r²SCAN run on TaHfN3 (#62) finished: mass density = 12.74 g/cm3, ΔE vs. competing phases = 87 meV atom⁻¹, cohesive energy per atom = 7.20 eV per atom, N(EF) = 0.07 per eV per atom
r²SCAN run on ZnLaNTe (#129) finished: mass density = 5.91 g/cm3, ΔE vs. competing phases = 269 meV atom⁻¹, cohesive energy per atom = 4.00 eV per atom, N(EF) = 0.31 per eV per atom